Computed values

r²SCAN+U run on orthorhombic LaCeSc2O6 (lanthanum cerium scandium oxide) in No. 26 finished: calculated band-gap energy = 1.9 eV